Computed values

one Nb atom adsorbed on bare NiSi(010) (Pnma, b < a and b < c), including reactive configurations with the surface / r2SCAN+rVV10 (remark: this method missed its lab check; may include a change of the surface itself; it reacts with the surface, and a lower structure may well be missing; the thin slab distorts; the surface is metastable, as it has a lower form) / binding energy relative to the free atom (positive = bound): 6.59 eV
individual W adatom on the (2×1) reconstruction of Si(100) with all dimer atoms singly Cl-terminated, including reactive configurations with the surface / r2SCAN+rVV10 (remark: this method missed its lab check; an atom lies within the surface; it reacts with the surface, and a lower structure may well be missing) / binding energy relative to the free atom (positive = bound): 5.11 eV